DFT (r2SCAN) gives an O atom (bonded to 2 Ga and 1 Zn; 3.68 Å from the defect) at interstitial H (charge -1; as a hydroxyl; nearest metals Zn at 2.5 Å, Ga at 2.5 Å, Ga at 2.5 Å, Ga at 2.6 Å and Ga at 2.8 Å) in amorphous Ga-Zn oxide (Ga:Zn = 5:1) (remark: such values missed their lab check; a learned potential made the glass; metals trap two of the electrons; includes a lasting rearrangement of the glass) an oxygen-17 quadrupolar coupling C_Q of 6.33 MHz and a η (EFG) of 0.15.